First-principles data

Crystal; Symmetry; Case; Method; ΔE relative to the I-4m2 configuration [meV per atom]
As5BGa2In2; Imm2; Imm2 atomic arrangement with 20% mixed pairs; r2SCAN; -4.008